Formula & Symmetry & System & Theory & Remark & Result \\
\hline
RhIrO4(010) & Cmmm, no. 65 & t_film = 12.9 Å & PW91 & - & calculated band gap 0.00 eV \\
orthorhombic CrVO4(110) & Cmcm, no. 63 & t_film = 9.2 Å & DFT (PBEsol) & - & ionization energy 4.88 eV \\
HfTiO4 & I-4m2 & (100) surface, 5.8 Å film & HSEsol & - & calculated smallest direct gap 4.455 eV \\
HfNb3Ti2C6 & C2/m & (100) surface, 13.3 Å film & AM05 & doubtful: it includes the strain energy of another functional's geometry & surface energy 1.86 J/m2 \\
BiSbSeTe2 & R3m, no. 160 & ultrathin sheet, 1 layer thick & HSE06@PBE & - & calculated band gap 1.12 eV \\
Sc2O3(0001) & R-3c, no. 167 & t_film = 9.4 Å & DFT (PBEsol) & - & ionization energy 8.09 eV \\
HfZrN & Cmmm, no. 65 & - & SevenNet-0 (machine-learned potential) & - & lowest optical phonon at the zone centre (negative if imaginary) -38.05 cm⁻¹ \\
MnBiSbTe4 & - & Si_Sb center in a sheet, site fraction 1/4 & DFT (PBE) & - & net spin moment of the cell 19 μB; largest spin moment on one atom 4.358 μB \\